DFT results

r2SCAN+rVV10 run on CuSbTe (C2/m) finished: elastic constant C44 = 12.5 GPa, elastic constant C55 = 8.5 GPa, elastic constant C66 = 7.7 GPa, elastic constant C15 = -0.3 GPa, elastic constant C25 = -3.2 GPa, elastic constant C35 = -6.1 GPa
DFT (r2SCAN) run on SrCuScS3 (Cmcm) finished: elastic constant C11 = 152 GPa, elastic constant C12 = 41.7 GPa, elastic constant C13 = 30.3 GPa, elastic constant C22 = 107 GPa, elastic constant C23 = 35.0 GPa, elastic constant C33 = 132 GPa
DFT (r2SCAN) run on ScFe₂In (Pmma) finished: elastic constant C44 = 57.7 GPa, elastic constant C55 = 43.0 GPa, elastic constant C66 = 80.5 GPa
DFT (r2SCAN) run on TbWC₂ (Pnma) finished: elastic constant C44 = 123 GPa, elastic constant C55 = 139 GPa, elastic constant C66 = 130 GPa
DFT (r2SCAN) run on VWRh2 (P4/mmm) finished: elastic constant C11 = 376 GPa, elastic constant C12 = 275 GPa, elastic constant C13 = 198 GPa, elastic constant C33 = 477 GPa, elastic constant C44 = 157 GPa, elastic constant C66 = 215 GPa
DFT (r2SCAN) run on La₂PtAu₂ (C2/m) finished: elastic constant C46 = -2.6 GPa
r2SCAN+rVV10 run on C₁₂H₁₂N₂O₃ (P1̄) finished: elastic constant C44 = 3.6 GPa, elastic constant C55 = 9.6 GPa, elastic constant C66 = 4.4 GPa, elastic constant C14 = 0.4 GPa, elastic constant C15 = 0.2 GPa, elastic constant C16 = 0.3 GPa
DFT (r2SCAN) run on weberite calcium pyroantimonate finished: elastic constant C11 = 316 GPa, elastic constant C12 = 105 GPa, elastic constant C13 = 77.2 GPa, elastic constant C22 = 271 GPa, elastic constant C23 = 96.4 GPa, elastic constant C33 = 263 GPa
DFT (r2SCAN) run on LaMgPt2Ge2 (P-3m1) finished: elastic constant C11 = 214 GPa, elastic constant C12 = 114 GPa, elastic constant C13 = 68.7 GPa, elastic constant C33 = 148 GPa, elastic constant C44 = 36.4 GPa, elastic constant C14 = 12.6 GPa
r2SCAN+rVV10 run on BaPdZrTe3 (P21/m) finished: elastic constant C44 = 25.8 GPa, elastic constant C55 = 23.3 GPa, elastic constant C66 = 37.2 GPa, elastic constant C15 = 1.8 GPa, elastic constant C25 = -6.3 GPa, elastic constant C35 = 4.3 GPa
DFT (r2SCAN) run on Ba₂AgSbO₆ (I4/m) finished: elastic constant C16 = 0.7 GPa
DFT (r2SCAN) run on Ca₂Ru₅B₄ (Fmmm) finished: elastic constant C11 = 266 GPa, elastic constant C12 = 132 GPa, elastic constant C13 = 90.4 GPa, elastic constant C22 = 227 GPa, elastic constant C23 = 133 GPa, elastic constant C33 = 319 GPa
DFT (r2SCAN) run on TaCu (P4/nmm) finished: elastic constant C11 = 238 GPa, elastic constant C12 = 183 GPa, elastic constant C13 = 151 GPa, elastic constant C33 = 239 GPa, elastic constant C44 = 77.7 GPa, elastic constant C66 = 11.8 GPa
DFT (r2SCAN) run on BaSrMg4 (F-43m) finished: elastic constant C11 = 40.6 GPa, elastic constant C12 = 16.9 GPa, elastic constant C44 = 17.1 GPa
DFT (r2SCAN) run on RuPO₄ (Cmcm) finished: elastic constant C11 = 335 GPa, elastic constant C12 = 99.5 GPa, elastic constant C13 = 139 GPa, elastic constant C22 = 159 GPa, elastic constant C23 = 70.8 GPa, elastic constant C33 = 211 GPa
DFT (r2SCAN) run on thallium selenate (Pnma) finished: elastic constant C11 = 36.9 GPa, elastic constant C12 = 18.5 GPa, elastic constant C13 = 15.6 GPa, elastic constant C22 = 42.9 GPa, elastic constant C23 = 24.8 GPa, elastic constant C33 = 28.4 GPa
DFT (r2SCAN) run on EuF3 (Pnma) finished: elastic constant C44 = 49.4 GPa, elastic constant C55 = 59.8 GPa, elastic constant C66 = 51.8 GPa
DFT (r2SCAN) run on Ba₂Pt₇O₁₈ (P1̄) finished: elastic constant C24 = -22.6 GPa, elastic constant C25 = -7.3 GPa, elastic constant C26 = -13.1 GPa, elastic constant C34 = -2.2 GPa, elastic constant C35 = -21.0 GPa, elastic constant C36 = 8.7 GPa
r2SCAN+rVV10 run on CrTi₂S₆ (C2/m) finished: elastic constant C46 = 20.9 GPa
DFT (r2SCAN) run on Ag₄AuGa₃ (I4/mmm) finished: elastic constant C11 = 108 GPa, elastic constant C12 = 96.9 GPa, elastic constant C13 = 80.3 GPa, elastic constant C33 = 117 GPa, elastic constant C44 = 9.2 GPa, elastic constant C66 = 40.3 GPa
r2SCAN+rVV10 run on cesium tetrathiotungstate (Pnma) finished: elastic constant C11 = 30.0 GPa, elastic constant C12 = 9.8 GPa, elastic constant C13 = 10.5 GPa, elastic constant C22 = 35.4 GPa, elastic constant C23 = 9.7 GPa, elastic constant C33 = 29.2 GPa
DFT (r2SCAN) run on Sc₅In (Cmmm) finished: elastic constant C11 = 93.7 GPa, elastic constant C12 = 44.5 GPa, elastic constant C13 = 47.2 GPa, elastic constant C22 = 99.3 GPa, elastic constant C23 = 45.5 GPa, elastic constant C33 = 91.1 GPa
r2SCAN+rVV10 run on C6H4CuN4O2 (P21/c) finished: elastic constant C11 = 30.6 GPa, elastic constant C12 = 17.4 GPa, elastic constant C13 = 15.4 GPa, elastic constant C22 = 24.9 GPa, elastic constant C23 = 19.7 GPa, elastic constant C33 = 40.2 GPa
DFT (r2SCAN) run on TbPdSn (Pnma) finished: elastic constant C11 = 148 GPa, elastic constant C12 = 53.5 GPa, elastic constant C13 = 62.3 GPa, elastic constant C22 = 165 GPa, elastic constant C23 = 106 GPa, elastic constant C33 = 164 GPa